{"compound": "La3OPd", "space_group": "Pnma", "method": "r²SCAN", "unscreened Drude plasma energy [eV]": 2.13, "lowest of the three principal unscreened plasma energies [eV]": 1.97, "lowest-energy plasmon [eV]": 11.56, "−ε1/ε2 at 633 nm": 0.54, "solar-weighted absorptance of an optically thick sample [%]": 42, "luminous transmittance of a 10 nm thick film [%]": 39}
{"compound": "Sc5BS4", "space_group": "I4/m", "method": "r²SCAN", "unscreened Drude plasma energy [eV]": 4.07, "lowest of the three principal unscreened plasma energies [eV]": 3.86, "lowest-energy plasmon [eV]": 12.14, "solar-weighted absorptance of an optically thick sample [%]": 58, "luminous transmittance of a 10 nm thick film [%]": 47, "width of the hyperbolic frequency range [eV]": 0.00}